Simulation summary

Compound & Space group & Case & Theory & Polarization extinction ratio (PER) of the wire grid at 365 nm [dB] & Wire-grid polarizer transmittance at 365 nm [%] \\
\hline
W$_{11}$ReAlSi$_{23}$Bi$_{4}$ & I4/mmm & gap: HSE06, wavelength: 365, period: 100, width: 30, height: 150 & Meep, on r2SCAN & 47.6 & 60 \\
Lu$_{5}$In$_{5}$Te$_{8}$Se$_{2}$ & R3m & - & Meep, on r2SCAN with the gap of HSE06 & 50.9 & 56 \\
Zr$_{8}$C$_{3}$N$_{4}$ & C2/m & - & Meep, on r2SCAN & 17.8 & 66 \\
MgHf$_{2}$RhPt$_{2}$Sb$_{3}$ & P3m1 & - & Meep, on r2SCAN with the gap of HSE06 & 49.0 & 60 \\